Simulation summary

one-shot HSE06 on r2SCAN+rVV10 orbitals and geometries predicts that an isolated slab with 8 metal-atom layers built from bulk ferroelectric Pca21 ZrO2 in the (101) orientation (polar direction c, 37 Å² surface cell with 1 H⁺ attached to the negative face and 1 NH2⁻ to the positive face) (remark: this method missed its lab check; sensitive to the arrangement of H; the k-mesh can miss a band edge) has a depth of the bulk valence band maximum below the vacuum level of the positive polar face of 7.09 eV and a bulk-based ionization potential (IP) of the negative polar face of 6.91 eV.
HSE06 on r2SCAN+rVV10 geometries predicts that an unsupported (010) nanosheet comprising 6 cationic layers of m-Hf0.5Zr0.5O2 (P21/c) (hafnium and zirconium occupying alternate planes, 2 HF added to each face of the 27 Å² cell) (remark: not checked against measurements; sensitive to the arrangement of H; the k-mesh can miss a band edge) has an ionization energy averaged over both surfaces of 8.45 eV, a mean electron affinity of the two faces of 2.92 eV and a computed VBM–CBM gap (counting any surface states) of 5.5 eV.
one-shot HSE06 on r2SCAN+rVV10 orbitals and geometries gives an isolated slab with 4 metal-atom layers built from bulk ferroelectric Pca21 HfO2 in the (101) orientation (polar direction c, 36 Å² surface cell with 1 H⁺ attached to the negative face and 1 OH⁻ to the positive face) (remark: not checked against measurements; sensitive to the arrangement of H; the k-mesh can miss a band edge) an ionization energy I at the face with positive polarization charge of 6.90 eV, an ionization energy of the negative polar surface of 7.03 eV, an electron affinity of the positive polar surface of 1.37 eV, an electron affinity (negative polarization face) of 1.50 eV and a computed VBM–CBM gap (counting any surface states) of 5.5 eV.